DFT results

monoclinic Cd₃SbI₃ (Pm) by r²SCAN+rVV10, averaged at 300 K -> ⟨mh*⟩ 0.34 m_0
orthorhombic YCu₂ (Imma) by r²SCAN, from the optical spectrum -> conduction-electron plasma energy 4.32 eV
LaRhC2 (Amm2) by anisotropic Eliashberg theory in PBEsol -> Tc (aniso. Eliashberg) 0.0 K
triclinic Li₉Cr₂F₁₅ (P-1) by r²SCAN+U -> V/N 9.4 Å³/atom